Computed values

| Crystal | Space group | Method | Result |
|---|---|---|---|
| Dy6FeSb2 | P-62m, #189 | r2SCAN+rVV10 | net magnetisation without the 4f contribution 0.31 μB per formula unit; magnetization μ₀M without 4f moments 0.015 T; percent spin polarization at the Fermi level excluding 4f moments -29 |
| Ge2Mn2Pr | I4/mmm, #139 | r2SCAN | net magnetisation without the 4f contribution 0.00 μB per formula unit |
| Sr2TbCu2GaO7 | Ima2 | r2SCAN | net magnetisation without the 4f contribution 0.00 μB per formula unit |
| C3Cr2Tb2 | C2/m, #12 | r2SCAN | net magnetisation without the 4f contribution 0.00 μB per formula unit |